First-principles data

Calculations on the gas-phase reaction CH3C(CH3)O → CH3C(CH2)O + H with RPBE//PBE0-D3(BJ) (remark: not checked against measurements) yield a reaction enthalpy at 298 K of 374.2 kJ/mol.
With CCSD(T)//PBE0-D3(BJ), we obtain for the gas-phase reaction WO2Et2 → WO2HEt + C2H4 (remark: not checked against measurements) a reaction enthalpy at 298 K of 125.2 kJ/mol.
Calculations on the gas-phase reaction SiCl(CH3)3 + Si(NH2)(OSiH3)3 → Si(CH3)3(NHSi(OSiH3)3) + HCl (second reactant: a molecular model of an amino group on oxide; surface modeled: silicon oxynitride) with PW6B95-D3(BJ)//ωB97X-D3(BJ) (remark: not checked against measurements) yield an enthalpy of reaction at 298 K of 34.3 kJ/mol.
With ωB97M(2)//PBE0-D3(BJ), we obtain for the gas-phase reaction BiH3 → BiH + H2 (remark: not checked against measurements; spin-orbit coupling is treated only roughly) a reaction enthalpy at 298 K of 17.3 kJ/mol.